GGA-PBEsol gives KNaUCl6 [Cm] a mean distance d_avg of the 6 nearest atoms from the U site of 2.599 Å.